Compound; Symmetry; System; Functional; Remark; Result; experiment
W2Fe3MnNaO12; No. 146; -; r2SCAN+U; -; computed band gap 1.7 eV; -
In2PtSe5; No. 2; -; r2SCAN+rVV10; -; computed band gap 0.6 eV; -
SnPtBa2; No. 63; -; r²SCAN; -; volume 34 Å³/atom; -
Cu2Co2MgCa; No. 44; -; r²SCAN; -; volume 15 Å³/atom; -
Fe6Sn; R-3m; -; r²SCAN; -; "density 8.31 g/cm³; energy above competing phases 43 meV/atom; cohesive energy 4.42 eV/atom; states at Fermi level 0.46 per eV per atom"; -
PbGaNi2Fe2Y12; No. 71; -; r²SCAN; -; "largest atomic moment 2.13 μB; magnetisation 0.00 T; size of the spin polarisation at Fermi level 0.00 %; lead of parallel spins over the best other order -12 meV per magnetic atom"; -
L12 triiron aluminide; No. 221; -; r²SCAN; -; "density 6.68 g/cm³; energy above competing phases 12 meV/atom; cohesive energy 4.57 eV/atom; states at Fermi level 0.38 per eV per atom"; Fe3Al (DO3, Fm-3m): density = 6.72 g/cm³ (listed for Cr-containing Fe3Al (about 5% Cr, minor Mo, Nb, Zr, B))
BaTi2As2; I4/mmm; -; r²SCAN; -; "density 5.38 g/cm³; energy above competing phases 80 meV/atom; cohesive energy 4.50 eV/atom; states at Fermi level 0.80 per eV per atom"; -
BaLa5Ga3; P4; -; r²SCAN; -; "density 5.70 g/cm³; energy above competing phases 22 meV/atom; cohesive energy 3.83 eV/atom; states at Fermi level 0.78 per eV per atom"; -
AgInS2; Fd-3m; -; HSE06; -; computed band gap 0.8 eV; AgInS2 (chalcopyrite, I-42d): band gap = 1.87 eV (direct)
NiCoO3; R3; -; r2SCAN+U; -; "largest atomic moment 1.48 μB; magnetisation 0.27 T; lead of parallel spins over the best other order 22 meV per magnetic atom"; -
Y3Hf3N7; Cmcm; -; the learned potential PET-MAD, at its own relaxed structure and not DFT's; -; "volume in a learned potential, at its own relaxed structure 13.19 Å³ per atom; formation energy in a learned potential, at its own relaxed structures -1.943 eV per atom; energy above rivals in a learned potential, at its own relaxed structures -10 meV per atom"; -
CoSi2Bi; No. 14; -; r2SCAN+rVV10; -; volume 18 Å³/atom; -
CdHgMg2Te4; No. 82; (110) facet; r2SCAN+rVV10; perhaps lowered by a distortion; surface energy 0.5 J/m2; -
Au6Pd2CoMg9; No. 162; -; r²SCAN; -; computed band gap 0.0 eV; -
Ru2MnTi; No. 225; -; r²SCAN; -; volume 14 Å³/atom; -
CoLa2Sb3; No. 194; -; r2SCAN+rVV10; -; volume 28 Å³/atom; -
MnCrTiC; No. 129; -; r²SCAN; -; volume 12 Å³/atom; -
In2PbTe4; No. 125; -; r2SCAN+rVV10; -; "shear modulus 14 GPa; Young's modulus 37 GPa"; -
Sn3Co8Sc5; No. 221; -; r²SCAN; -; net moment 0.0 μB/atom; -
Ni9Ge; P4/mmm; -; r²SCAN; -; bulk modulus 216 GPa; -
Ni3In2; P63/mmc; no spin; r2SCAN+rVV10; -; "density 9.06 g/cm³; cohesive energy 4.16 eV/atom; states at Fermi level 0.285 per eV per atom"; -
Ba2GeTe2Se2; No. 62; -; r2SCAN+rVV10; -; "density 5.18 g/cm³; energy above competing phases 60 meV/atom; cohesive energy 4.08 eV/atom"; -
rutile VO2; P42/mnm; -; r2SCAN+U; -; "shear modulus 104 GPa; Young's modulus 272 GPa"; -